crystal  symmetry  theory  result
Rh6Sc5Y  Cmmm, no. 65  r2SCAN  volume 17 Å³/atom
Au2TiZn2  Cmcm, no. 63  r2SCAN  formation energy -0.3 eV/atom
vanadium arsenide  P-6m2, no. 187  r2SCAN  colour CIELAB (L*) 78; colour CIELAB (a*) -9; colour CIELAB (b*) 9; colour CIELAB (C*) 12
K3Se3Si  C2/m, no. 12  r2SCAN+rVV10  distance to the next valence band 0.00 eV